Computed values

PBE+D3(BJ) predicts that ordered ZrSTe0.5Se0.5 in P3m1, no. 156 has an electronic DOS in a window of about ±0.4 eV centered on the Fermi energy of 0.189 states/eV per atom.

PW91 predicts that Ni4PtPdCo2 in P2/m, no. 10 (SL with (m, n) = (1, 1)) has an electronic DOS in a window of about ±0.4 eV centered on the Fermi energy of 1.312 states/eV per atom, a spin polarisation of the electronic states near the Fermi level of -65.07 % and a largest local spin magnetic moment μ_spin of 1.824 μ_B.